First-principles data

Within LAK on r²SCAN geometries, 4H-SiC (P63mc) doped with 3.8×10²⁰ cm⁻³ In (0.781% of the C sublattice) (charge-neutral periodic doping, hexagonal site bonded to 4 silicon atoms, cell fixed to the undoped r2SCAN lattice, dopant site symmetry 3m, no spin-orbit interaction) (remark: not checked against measurements; another form is close in energy, and other methods may prefer it) is found to have a calculated band center of the majority-spin In p states within the gap relative to E_VBM of 1.25 eV, a calculated minimum energy of the majority-spin In p impurity band in the band gap, measured from the valence-band edge of 1.11 eV, a calculated upper edge of the majority-spin In p in-gap level relative to the VBM of 1.52 eV, an occupation of the in-gap majority-spin In p state of 100 % and an In weight of the majority-spin In p gap level of 32 %.